DFT results

1. Rh3Sn (Pm-3m): DFT-r2SCAN net magnetic moment μ 0.0 Bohr magnetons per atom